Q: What does DFT-r2SCAN give for an In atom (bonded to 5 O; 3.54 Å from the defect) at interstitial H (charge +1; as a hydroxyl; nearest metals Zn at 2.4 Å, In at 2.5 Å, Zn at 2.8 Å, Zn at 2.9 Å and Ga at 3.2 Å) in amorphous InGaZnO4 of low density (4.75 g/cm³) (remark: not checked against measurements; a learned potential made the glass; includes a lasting rearrangement of the glass; without the cell's charged background, about 0.2 eV higher per unit of positive charge; with the core hole its sign may differ)?
A: The ΔEB(In 1s, initial state) with respect to the pristine-film In average is 0.22 eV and the In 1s binding energy shift without final-state effects, relative to the same atom in the absence of the defect is 0.06 eV.